Q: What does r2SCAN give for KNb(CN)3 in P-6m2, hexagonal?
A: The volume is 17.5 Å³ per atom.

Q: What does r2SCAN give for ordered Cs0.75Rb0.25Si in Cc, monoclinic (spin-unpolarized)?
A: The volume is 38.8 Å³ per atom.

Task: estimate the r²SCAN+U result for NaMnFeF7 in C2/c, monoclinic.
Answer: volume 14.5 Å³ per atom

Task: estimate the r²SCAN+U result for Mg2Cr(PO4)2 in P21/c, monoclinic.
Answer: volume 13.1 Å³ per atom